Formula, Case, Method, Remark, Isotropic hyperfine parameter a for ²⁷Al [MHz], b(²⁷Al) = (A∥ − A_iso)/2 [MHz]
2H-AlN, "Cr-for-Al substitution, charge 0, spin 3/2, about Cs symmetry, nucleus: Al with 4 N at 1.88 to 1.90 Å, 3.13 Å from the atom with the most spin, mean of 2 alike", PBEsol on HSE06 geometries, the isotropic part lacks core polarization, 11.2, 0.77